First-principles data

ordered HgS0.5Se0.5 in P3m1, trigonal, (11-20)-oriented surface, slab thickness = 4.3 Å by HSEsol -> theoretical lowest direct band-gap energy E_dir 2.236 eV
Ta2WNb3C3N3 in P31m, trigonal by PET-OMat-S (machine-learned potential) -> cell volume per atom 10.9 Å³ per atom
CdZnO2 in P-4m2, neutral Zn vacancy, 32-atom cell, from the pure elements by revPBE+D3(BJ) (remark: doubtful: it includes the strain energy of another functional's geometry) -> defect formation energy 5.64 eV
In6TeSe2S3 in Cm, monoclinic, sheet, 2-layer-thick film by r2SCAN+D3(BJ) -> theoretical band gap 1.45 eV
TiNiSi2 in Pmn21, orthorhombic by MACE-MPA-0 (machine-learned potential) -> heat of formation -0.57 eV per atom
WGeSi in I4mm, tetragonal, neutral N interstitial defect, supercell of 27 atoms by DFT-PBEsol -> maximum displacement of a host atom from its unrelaxed position 0.218 Å
SrBiTe2F, sheet by DFT-HSE06 (remark: doubtful: the k-mesh, or the interpolation on it, may be too coarse) -> valence band maximum below the vacuum level 5.46 eV
Ce2YO3 in P-3m1, trigonal by DFT-PBEsol -> lattice constant a 3.419 Å, c lattice constant 8.525 Å
CdSnO3 in C2/m, (001) surface, 14.1 Å film by DFT-PBEsol -> electron affinity (EA) 6.08 eV
L10 NiFe in P4/mmm, (110) surface, 5.3 Å film by DFT (LDA) (remark: doubtful: it includes the strain energy of another functional's geometry) -> surface energy σ 3.00 J/m2
CuInAlO4 in R3m, neutral Al-on-Cu antisite, 28-atom cell by DFT-PBEsol -> mean outward relaxation of the nearest neighbours around the defect -0.100 Å, maximum displacement of a host atom from its unrelaxed position 0.202 Å
GaAlO3 in R-3, rhombohedral, (11-20)-oriented surface, slab thickness = 9.9 Å by HSE06@PBE -> valence band maximum below the vacuum level 8.41 eV
In2AlGaS2Se2 in Pm, monoclinic by r2SCAN+D4 (remark: doubtful: it includes the strain energy of another functional's geometry) -> heat of formation -0.75 eV per atom
RbSn3 in P63/mmc, (0001) surface, 10.7 Å film by DFT-PBEsol -> valence band maximum below the vacuum level 3.59 eV
ScMn2S3 in Immm, orthorhombic by DFT (LDA) (remark: doubtful: it includes the strain energy of another functional's geometry) -> heat of formation -1.11 eV per atom
BaCa3F4Cl4 in I4mm, tetragonal by DFT-PBE (remark: doubtful) -> reciprocal of the direction-averaged inverse hole effective mass 1.507 mₑ